Within mBEEF, Ir3S8 in R-3 is found to have a formation enthalpy of -0.25 eV per atom. Within rev-vdW-DF2, PtCuGa4 in P4/mmm (remark: doubtful: it includes the strain energy of another functional's geometry) is found to have a formation enthalpy of -0.30 eV per atom. Within HSE06 hybrid DFT, MgIn2S4 (magnesium thioindate) in P-42m, No. 111 is found to have a calculated minimum direct energy gap of 2.780 eV. SrMgAl4 in P6/mmm, No. 191 (uniaxial [11-20] strain of -2%) was studied in r2SCAN meta-GGA, where its DOS near EF (about ±0.2 eV) equals 0.457 states/eV per atom. Sn4Se7S in R3m, No. 160 was studied in r2SCAN+rVV10, where its maximum phonon frequency at Γ (simulation cell) equals 288.4 cm⁻¹ and its alloy formation enthalpy from the R-3m parent compounds SnSe2 and SnS2 equals 3.204 meV per atom. Within r2SCAN meta-GGA, Ca2AgY in P4mm, No. 99 (constrained to the Ca2MgY lattice) (remark: doubtful) is found to have an electron-phonon mass enhancement parameter λ of 0.403. Within r2SCAN+D3(BJ), InAl4P5 in I-4 is found to have a calculated band gap Eg of 2.01 eV. ZnCN2 (zinc carbodiimide) in R-3m, No. 166 was studied in vdW-DF-cx, where its formation enthalpy equals -0.13 eV per atom.